First-principles data

Crystal	Method	Remark	Result
LuIr2(110)/Ti3AlC(110) interface	r2SCAN+rVV10	-	work of separation 5.98 J/m2; smallest cross-interface atomic separation 2.44 Å; contact potential difference Φ(film) − Φ(substrate) 1.55 eV
TlBr(110)/CeO2(110) interface, lattice match 2	r2SCAN+rVV10	-	work of separation 0.659 J/m2; smallest cross-interface atomic separation 2.55 Å; interface dipole 1.36 eV
Y2BiO2(001)/Ce2N2Se(01-11) interface	r2SCAN+rVV10	this method failed a lab check: work of separation	work of separation 1.96 J/m2
ZnSe(110)/ThSe2(001) interface	r2SCAN+rVV10	-	work of separation 0.498 J/m2; smallest cross-interface atomic separation 2.49 Å; interface dipole 0.290 eV
TiS2(0001)/La2O2Se(0001) interface	r2SCAN+rVV10	-	work of separation 0.432 J/m2; smallest cross-interface atomic separation 3.01 Å; interface dipole 1.30 eV
HfRu(110)/TaSb2(001) interface	r2SCAN+rVV10	-	work of separation 3.58 J/m2; smallest cross-interface atomic separation 2.54 Å; contact potential difference Φ(film) − Φ(substrate) 0.806 eV
RbTmS2(0001)/CuGaSe2(101) interface	r2SCAN+rVV10	-	work of separation 0.251 J/m2; smallest cross-interface atomic separation 3.33 Å; interface dipole -2.84 eV
HfGe2(010)/rhombohedral MoS2(0001) interface	r2SCAN+rVV10	this method failed a lab check: work of separation	work of separation 1.16 J/m2
Ag(111)/TaAs2(100) interface, lattice match 3	r2SCAN+rVV10	-	work of separation 1.87 J/m2; smallest cross-interface atomic separation 2.55 Å; contact potential difference Φ(film) − Φ(substrate) -0.487 eV
Sr2Ge(001)/LiI(100) interface	r2SCAN+rVV10	-	work of separation 0.564 J/m2; smallest cross-interface atomic separation 2.49 Å; interface dipole -0.236 eV
Mg(10-11)/Pt2Ge(11-21) interface	r2SCAN+rVV10	-	work of separation 2.90 J/m2; smallest cross-interface atomic separation 2.60 Å; contact potential difference Φ(film) − Φ(substrate) -1.37 eV
PaN(100)/Pt2Si(101) interface, lattice match 2	r2SCAN+rVV10	-	work of separation 2.94 J/m2; smallest cross-interface atomic separation 2.78 Å; contact potential difference Φ(film) − Φ(substrate) -2.12 eV